Simulation summary

r2SCAN meta-GGA run on Sc4TiN4(310) surface (No. 87) finished: E_surf = 1.5 J m-2
r²SCAN+rVV10 run on CaNi2Ge2(103) surface (No. 139), nonmagnetic calculation finished: E_surf = 1.3 J m-2
r2SCAN meta-GGA run on MgZnO2 (Pna21), (320) surface finished: E_surf = 1.4 J m-2
r2SCAN meta-GGA run on Mo2Be(111) surface (No. 140) finished: E_surf = 3.3 J m-2